Calculated properties

a thermal average over PBEsol's bands (fitted to HSE06's) predicts that K3Cu3P2 (R-3m) (carriers: electrons) has an electrons' conductivity mass of 0.44 mₑ.